First-principles data

adsorbate-free Mo(110) surface, ordered monolayer of the phosphonic acid C6H7O3P (R-PO(OH)2 → RPO3H* + ½ H2, R = phenyl); BEEF-vdW on rev-vdW-DF2 geometries (remark: not checked against measurements; a small difference, which magnifies errors); reaction energy ΔE_r per molecule inserted into the monolayer (from 3.58 to 4.09 molecules/nm², negative if downhill): -3.1 eV; reaction energy ΔE_r per molecule inserted into the monolayer (from 4.09 to 4.77 molecules/nm², negative if downhill): -2.4 eV
Ru(0001) (clean surface), inhibitor layer of (3-aminopropyl)triethoxysilane (bound by APTES → SiC9H22NO3* + ½ H2), slab cell with a surface area of 1.57 nm²; r²SCAN+rVV10 (remark: this method missed its lab check on layers' densities and losses); incremental reaction energy per molecule from 0 to 0.6 molecules per nm²: -2.96 eV; incremental reaction energy per molecule from 0.6 to 1.3 molecules per nm²: -2.25 eV; incremental reaction energy per molecule from 1.3 to 1.9 molecules per nm²: 0.29 eV
OH-terminated amorphous Al2O3 (7.2 OH nm⁻²), inhibitor layer of ethanol (bound by EtOH + OH* → C2H5O* + H2O), slab cell with a surface area of 1.11 nm²; rev-vdW-DF2//r²SCAN+rVV10 (remark: r2SCAN+rVV10 missed its lab check on layers' densities and losses; one patch of a glass that a learned potential made; the slab has a lower form); incremental reaction energy per molecule from 5.4 to 6.3 molecules per nm²: 0.45 eV
Pt(111) (clean surface), inhibitor layer of acetic acid (bound by AcOH → C2H3O2* + ½ H2), slab cell with a surface area of 1.67 nm²; r²SCAN+rVV10 (remark: this method missed its lab check on layers' densities and losses); incremental reaction energy per molecule from 4.8 to 6 molecules per nm²: -0.54 eV; incremental reaction energy per molecule from 6 to 6.6 molecules per nm²: -0.52 eV; incremental reaction energy per molecule from 6.6 to 7.2 molecules per nm²: -0.34 eV; incremental reaction energy per molecule from 7.2 to 7.8 molecules per nm²: 1.31 eV
bare Cu(111), inhibitor layer of acetone (bound by acetone → C3H5O* + ½ H2), 1.48 nm² cell; optB88-vdW//r²SCAN+rVV10 (remark: r2SCAN+rVV10 missed its lab check on layers' densities and losses; the full layer is unfavourable at 200 °C and 100 Pa); incremental reaction energy per molecule from 4 to 4.7 molecules per nm²: 0.10 eV; incremental reaction energy per molecule from 4.7 to 5.4 molecules per nm²: 0.75 eV
bare anatase TiO2(101), ordered monolayer of the carboxylic acid C3H6O2 (R-COOH → RCOO* + H*, R = ethyl, H* on a surface anion); optB88-vdW on rev-vdW-DF2 geometries (remark: not checked against measurements; a small difference, which magnifies errors); reaction energy ΔE_r per molecule inserted into the monolayer (from 2.58 to 3.45 molecules/nm², negative if downhill): -1.6 eV
OH-terminated amorphous HfO2 (6.7 OH nm⁻²), inhibitor layer of ethanol (bound by EtOH + OH* → C2H5O* + H2O), slab cell with a surface area of 1.19 nm²; optB88-vdW//r²SCAN+rVV10 (remark: r2SCAN+rVV10 missed its lab check on layers' densities and losses; one patch of a glass that a learned potential made); incremental reaction energy per molecule from 0 to 0.8 molecules per nm²: -0.19 eV; incremental reaction energy per molecule from 0.8 to 1.7 molecules per nm²: -0.30 eV; incremental reaction energy per molecule from 1.7 to 2.5 molecules per nm²: -0.20 eV; incremental reaction energy per molecule from 2.5 to 3.3 molecules per nm²: -0.20 eV; incremental reaction energy per molecule from 3.3 to 4.2 molecules per nm²: -0.16 eV; incremental reaction energy per molecule from 4.2 to 5 molecules per nm²: -0.18 eV
W(110) (clean surface), inhibitor layer of (dimethylamino)trimethylsilane (bound by SiMe3(NMe2) → SiC5H14N* + ½ H2), slab cell with a surface area of 1.48 nm²; RPBE//r²SCAN+rVV10 (remark: r2SCAN+rVV10 missed its lab check on layers' densities and losses); incremental reaction energy per molecule from 0 to 0.7 molecules per nm²: 0.36 eV; incremental reaction energy per molecule from 0.7 to 1.3 molecules per nm²: 0.77 eV; incremental reaction energy per molecule from 1.3 to 2 molecules per nm²: 1.01 eV
methyl-terminated amorphous SiO2 with residual OH (2.8 Si-CH3 and 1.4 OH per nm²), a model of SiOCH, inhibitor layer of acetylacetone (enol) (bound by Hacac + OH* → C5H7O2* + H2O), slab cell with a surface area of 1.45 nm²; r²SCAN+rVV10 (remark: this method missed its lab check on layers' densities and losses; another form might fill its gaps; one patch of a glass that a learned potential made; the slab may have a lower form; this layer may not form); incremental reaction energy per molecule from 0 to 0.7 molecules per nm²: 0.00 eV; incremental reaction energy per molecule from 0.7 to 1.4 molecules per nm²: 1.34 eV
clean (100) surface of TiN, inhibitor layer of (diethylamino)trimethylsilane (bound by SiMe3(NEt2) → SiC7H18N* + ½ H2), slab cell with a surface area of 1.78 nm²; rev-vdW-DF2//r²SCAN+rVV10 (remark: r2SCAN+rVV10 missed its lab check on layers' densities and losses; this layer may not form); incremental reaction energy per molecule from 0 to 0.6 molecules per nm²: -0.40 eV; incremental reaction energy per molecule from 0.6 to 1.1 molecules per nm²: -0.33 eV; incremental reaction energy per molecule from 1.1 to 1.7 molecules per nm²: -0.52 eV; incremental reaction energy per molecule from 1.7 to 2.2 molecules per nm²: 0.15 eV
hydroxylated (-111) surface of monoclinic ZrO2, with 4.5 bridging OH groups per nm², inhibitor layer of (dimethylamino)trimethylsilane (bound by SiMe3(NMe2) + H* → SiC3H9* + C2H7N), slab cell with a surface area of 1.33 nm²; optB88-vdW//r²SCAN+rVV10 (remark: r2SCAN+rVV10 missed its lab check on layers' densities and losses); incremental reaction energy per molecule from 0 to 0.8 molecules per nm²: -1.01 eV; incremental reaction energy per molecule from 0.8 to 1.5 molecules per nm²: -1.10 eV; incremental reaction energy per molecule from 1.5 to 2.3 molecules per nm²: -1.16 eV; incremental reaction energy per molecule from 2.3 to 3 molecules per nm²: -1.00 eV; incremental reaction energy per molecule from 3 to 3.8 molecules per nm²: 0.83 eV
H–Si(111) (one H on each surface Si), ordered monolayer of the alkene C10H20 (Si-H* + R-CH=CH2 → Si-CH2CH2R*, R = octyl); optB88-vdW on rev-vdW-DF2 geometries (remark: not checked against measurements; a small difference, which magnifies errors); reaction energy ΔE_r per molecule inserted into the monolayer (from 3.13 to 3.91 molecules/nm², negative if downhill): -2.8 eV; reaction energy ΔE_r per molecule inserted into the monolayer (from 3.91 to 5.21 molecules/nm², negative if downhill): 0.0 eV
clean (001) surface of C54-TiSi2, inhibitor layer of pyridine (bound by pyridine → C5H4N* + H*), slab cell with a surface area of 1.57 nm²; rev-vdW-DF2//r²SCAN+rVV10 (remark: r2SCAN+rVV10 missed its lab check on layers' densities and losses; the slab has a lower form); incremental reaction energy per molecule from 0 to 0.6 molecules per nm²: -1.39 eV; incremental reaction energy per molecule from 0.6 to 1.3 molecules per nm²: -1.83 eV; incremental reaction energy per molecule from 1.3 to 1.9 molecules per nm²: -1.47 eV; incremental reaction energy per molecule from 1.9 to 2.6 molecules per nm²: -1.25 eV; incremental reaction energy per molecule from 2.6 to 3.2 molecules per nm²: -1.34 eV; incremental reaction energy per molecule from 3.2 to 3.8 molecules per nm²: -0.67 eV
amorphous Si3N4 with 4.3 NH2 and 4.3 NH per nm², inhibitor layer of trimethoxy(phenyl)silane (bound by SiPh(OMe)3 + H* → SiC8H11O2* + CH4O), 1.16 nm² cell; ωB97M-V//r²SCAN+rVV10 (remark: r2SCAN+rVV10 missed its lab check on layers' densities and losses; one patch of a glass that a learned potential made; the slab has a lower form; this layer may not form); incremental reaction energy per molecule from 0 to 0.9 molecules per nm²: -0.59 eV; incremental reaction energy per molecule from 0.9 to 1.7 molecules per nm²: -0.51 eV; incremental reaction energy per molecule from 1.7 to 2.6 molecules per nm²: 0.22 eV
a-MoO3 with 4.1 OH/nm² (Mo native oxide model), inhibitor layer of acetic acid (bound by AcOH + OH* → C2H3O2* + H2O), slab cell with a surface area of 1.46 nm²; HSE06-D3(BJ)//r²SCAN+rVV10 (remark: r2SCAN+rVV10 missed its lab check on layers' densities and losses; one patch of a glass that a learned potential made); incremental reaction energy per molecule from 0 to 0.7 molecules per nm²: -0.12 eV; incremental reaction energy per molecule from 0.7 to 1.4 molecules per nm²: 0.13 eV; incremental reaction energy per molecule from 1.4 to 2 molecules per nm²: 0.51 eV; incremental reaction energy per molecule from 2 to 2.7 molecules per nm²: 0.82 eV; incremental reaction energy per molecule from 2.7 to 3.4 molecules per nm²: -0.27 eV
uncoated Cu2O(111) substrate, ordered monolayer of the amine C4H11N (R-NH2 → RNH2*, R = butyl); optB88-vdW on rev-vdW-DF2 geometries (remark: not checked against measurements; a non-stoichiometric surface may be more stable; a small difference, which magnifies errors; at one density or more, not every molecule is bonded to the surface; at one density or more, includes a rearrangement of the surface); reaction energy ΔE_r per molecule inserted into the monolayer (from 3.23 to 4.84 molecules/nm², negative if downhill): -1.0 eV